First-principles data

formula & symmetry & system & method & result \\
\hline
chalcopyrite CdSiAs2 & I-42d & - & r2SCAN+rVV10 & bulk modulus B 71 GPa \\
NaZnBiSb & I4/mmm & - & r2SCAN & bulk modulus B 27 GPa \\
Ti5WO13 & P-1 & - & HSE06 & ε$_∞$ 5.70; lowest optical phonon frequency ω$_{opt}$(Γ) 60 cm^-1; top of the phonon spectrum at Γ with the LO–TO correction applied 1018 cm^-1 \\
YCdScO4 & Pnma & - & r2SCAN & ΔE$_f$ -3.05 eV/atom \\
Pt$_2$Al$_2$GeO$_5$(OH) & P3m1, No. 156 & - & r2SCAN+D4 & ΔE$_f$ -1.79 eV/atom \\
Ta$_3$C$_2$N & P6$_3$/mmc, No. 194 & spin-orbit: if heavy & Ziman's formula (on r2SCAN's electron-phonon coupling, with PBEsol's spin-orbit correction) & (1/ρ)(dρ/dT) of the phonon-limited resistivity at 300 K in r2SCAN with any SOC correction 0.436 % per K \\
AgIn2AlO5 & P-6m2 & - & a learned potential, harmonic, on a structure that the potential relaxed and DFT didn't & minimum optical mode frequency at Γ from a machine-learning force field (MLFF, imaginary modes negative) 70 cm^-1; MLIP highest zone-center phonon frequency without the non-analytical correction 738 cm^-1; lowest cell-doubling zone-boundary phonon frequency (MLIP, imaginary modes shown as negative) 15 cm^-1; MLIP minimum phonon frequency ω$_{min}$ (negative if imaginary, otherwise 0) 0 cm^-1; MLIP maximum phonon frequency 799 cm^-1; average phonon frequency from a machine-learning interatomic potential 365 cm^-1 \\
K5MnZrNbO5F6 & P4 & - & r2SCAN+U+rVV10 & mean atomic volume 15.2 Å³/atom \\